First-principles data

NbV3Cr4 in P4/mmm
functional: r²SCAN
volume per atom: 13.5 A^3/atom

CaCoNpO6 in P-31c
functional: r2SCAN+U
volume per atom: 12.9 A^3/atom

La8IrPt3Te4 in R-3m
functional: r2SCAN+rVV10
volume per atom: 30.6 A^3/atom

CuNiGe2O6 in C2/c
functional: r2SCAN+U
volume per atom: 10.9 A^3/atom

FeCo7 in Fmmm
functional: r²SCAN
volume per atom: 10.9 A^3/atom

Y2Ru2CP2 in C2/m
functional: r²SCAN
volume per atom: 16.5 A^3/atom

NpGa4 in Imma
functional: r²SCAN
volume per atom: 18.9 A^3/atom

Pd6AgZn5 in Immm
functional: r²SCAN
volume per atom: 14.3 A^3/atom